Simulation summary

compound & case & method & remark & result \\
\hline
BHCl$_2$* dissociation to BHCl* + Cl* at the (211) surface of rhodium & - & r2SCAN+rVV10//rev-vdW-DF2 & the same calculation in rev-vdW-DF2 missed its lab check; the slab's lower magnetic state isn't used & activation barrier from the adsorbed reactant 0.16 eV; energy of the transition state relative to the gas-phase reactant -2.27 eV \\
reaction Ru(EtCp)(dmpd)* → Ru(CH3C(CH)CHC(CH2)CH3)(EtCp)* + H* on Ru(0001) precovered with 1.3 dmpd per nm² & 1.59 nm² cell, dmpd: 2,4-dimethylpentadienyl & optB88-vdW//rev-vdW-DF2 & the same calculation in rev-vdW-DF2 missed its lab check on clean surfaces' barriers & activation barrier from the adsorbed reactant 0.93 eV \\
elementary step CH$_3$NH$_2$* + * → CH$_3$* + NH$_2$* on Al-terminated Al$_3$Ta(110) & - & rev-vdW-DF2 & this method missed its lab check & activation barrier from the adsorbed reactant 1.87 eV; energy of the transition state relative to the gas-phase reactant 0.78 eV \\
the reaction cyclo[CH2CH2CH2CH2CHCH]* → cyclo[CH2CH2CH2CHCHCH]* + H* on Si-terminated Mo3Si(110) & - & rev-vdW-DF2 & this method missed its lab check & activation barrier from the adsorbed reactant 0.45 eV; energy of the transition state relative to the gas-phase reactant -0.18 eV \\